S3SeTaW in Pm, No. 6 by PBE+D3(BJ) -> average bond length from W to its 6 closest atoms 2.452 angstrom